1. AlN, Zn_{Al}–Zn_{Al} center, charge -1, spin 1/2, about Cs symmetry, nucleus: N with 4 Al at 1.88 to 1.90 Å, 2.95 Å from the atom with the most spin, mean of 2 alike: r2SCAN on HSE06 geometries quadrupole coupling eQVzz/h of ¹⁴N 0.13 MHz, net spin on the atom (in its Voronoi cell) 0.018 electrons